Simulation summary

A (010)-oriented surface of Sn<sub>2</sub>CaRb<sub>2</sub>Se<sub>4</sub> (C2/m) (t<sub>film</sub> = 8.3 Å) was studied in mBEEF, where its EA equals 3.02 eV.
Within PET-MAD-S 1.6 (machine-learned potential), a (010)-oriented surface of Mo<sub>3</sub>TaTi (Fmm2) (t<sub>film</sub> = 6.8 Å) is found to have a surface energy σ of 2.69 J/m2.